formula & case & functional & density of states within about 0.2 eV of the Fermi level [states/eV per atom] & mean Fermi velocity [10⁵ m/s] & Drude plasma energy (mean over directions) [eV] & Drude plasma energy (in the basal plane) [eV] & Drude plasma energy (along c) [eV] & resistivity times mean free path, ρλ (mean over directions) [10⁻¹⁶ Ω m²] \\
\hline
L12 YIn$_3$ & (001) biaxial strain, ε = +1.5% & r²SCAN & 0.423 & 7.594 & 6.350 & 6.169 & 6.697 & 11.97 \\